DFT results

Within DFT-r2SCAN, Y7ThN8 (Fm-3m) is found to have a bulk modulus of 171 GPa.
Within r2SCAN+rVV10, Cu2CdSnTe2S2 (Fmm2) is found to have a bulk modulus of 61 GPa.
Li47MoO23N (Pm) was studied in DFT-r2SCAN, where its bulk modulus equals 74 GPa.
Ca2WTeO8 (P2/c) was studied in DFT-r2SCAN, where its bulk modulus equals 97 GPa.
rock-salt ScP (Fm-3m) was studied in r2SCAN+rVV10, where its bulk modulus equals 105 GPa.
La2Al2O (Fd-3m) was studied in DFT-r2SCAN, where its bulk modulus equals 83 GPa.
ordered Mg0.5Hg0.5Se (Pmn21) was studied in r2SCAN+rVV10, where its bulk modulus equals 51 GPa.
Cs2Rb6K4Na2Si4Te3F24 (R-3m) was studied in DFT-r2SCAN, where its bulk modulus equals 18 GPa.
Zr4MoGe3 (I4/mcm) was studied in DFT-r2SCAN, where its bulk modulus equals 148 GPa.
Within r2SCAN+rVV10, SrTeSe3 (P212121) is found to have a bulk modulus of 33 GPa.
Within DFT-r2SCAN, ScTa4C4 (I4/m) is found to have a bulk modulus of 246 GPa.
Within r2SCAN+rVV10, Nb3WC4 (Pm-3m) is found to have a bulk modulus of 335 GPa.